r2SCAN run on volume diffusion of palladium in iridium (remark: this method missed its lab check) finished: relative stability of substitutional Pd (energy above the lowest-energy Pd state there) = 0.00 eV, ΔE(Pd_Ir–V_Ir) vs. the lowest-energy Pd configuration there = 1.56 eV
PBEsol run on diffusion of Pd along the fcc Cu Σ5 (310)[001] symmetric tilt GB (remark: the same calculation in r2SCAN missed its lab check) finished: relative stability of substitutional Pd (energy above the lowest-energy Pd state there) = 0.00 eV, ΔE(Pd_Cu–V_Cu) vs. the lowest-energy Pd configuration there = 0.76 eV, relative energy of the Pd interstitial or interstitialcy, referenced to the most stable Pd state there = 0.28 eV